First-principles data

Ga2Ag2SeSTe2 in C2 by DFT-PBEsol (remark: without LO-TO splitting) => highest Γ-point phonon frequency 313 1/cm